r²SCAN+D4 run on SbAsN6 (R3), +1.5% uniaxial strain along [11-20] (remark: doubtful) finished: mean clamped-ion dielectric constant = 8.851, long-wavelength index of refraction (isotropic average) = 2.975
AM05 run on A15 V3Ga finished: E_form = -0.22 eV/atom
GGA-PBEsol run on Ta3In (P4/mmm), +1.6% uniaxial strain along [001] finished: phonon-limited basal-plane resistivity at 300 K = 21.13 μΩ-cm, phonon-limited resistivity along the c axis at 300 K = 52.10 μΩ-cm, total EPC strength λ = 0.313, conduction-electron mean free path at 300 K = 6.747 nm
HSE run on Ir2Ni2GeSi (P4mm) finished: cell volume per atom = 12.6 Å^3/atom